DFT results

With PBEsol ΔSCF on r²SCAN+rVV10 geometries, we obtain for a surface Ti atom (bonded to 5 N, and to C of the adsorbate; 0.1 Å above the adsorbate-free surface's top heavy atom) beside the adsorbed product of the step AlMe2(OiPr) → AlMe(OiPr)* + Me* on pristine TiN (100) facet (coverage 0.86 per nm²) (remark: its lab check passed, but had no case like this; the program warned about the relaxation's electronic state; its calibration, in a metal, may not carry over; the product may have lower forms) a BE(Ti 2p3/2) relative to the Fermi edge with single-line experimental calibration of 454.95 eV.